First-principles data

crystal; symmetry; case; theory; remark; density of states within about 0.4 eV of the Fermi level [states/eV per atom]
beta-tin; I41/amd; Pb(Sn), 12.5% Pb-doped; r²SCAN; -; 0.464
Ni6GaSi; P4/mmm; -; PW91; doubtful; 0.716
NbSe2 (niobium diselenide); -; As(Se) in a sheet, 5.56% As-doped; GFN1-xTB (tight binding); -; 0.850
Hf2Mn; Fd-3m; Co substituting for Mn, 1 in 8; GGA-PBE; -; 0.888